Calculated properties

Compound & Space group & Theory & Result \\
\hline
NaPd2PtSi2 & Imm2 & DFT (r2SCAN) & highest NQR line (Pd) 13.6 MHz; field gradient Vzz (Pt) 9.68 ×10²¹ V/m²; field gradient's asymmetry (Pt) 0.33 \\
LiAgHgI4 & I-4 & r2SCAN+rVV10 & highest NQR line (Hg) 2.04 MHz \\
La6AuZn & I4/mmm & DFT (r2SCAN) & highest NQR line (Zn) 2.41 MHz \\
CaCoOsO6 & P312 & r2SCAN+U & highest NQR line (Co) 2.57 MHz; field gradient Vzz (Os) -20.0 ×10²¹ V/m²; field gradient's asymmetry (Os) 0.13; quadrupole coupling size (Os) 415 MHz; highest NQR line (Os) 208 MHz \\
LaZnGe & I41md & DFT (r2SCAN) & highest NQR line (Zn) 2.57 MHz \\
YMgAu2Ga2 & P-3m1 & DFT (r2SCAN) & highest NQR line (Au) 149 MHz \\
Li2TaNbIr2Al2 & P-4m2 & DFT (r2SCAN) & highest NQR line (Ir) 8.83 MHz \\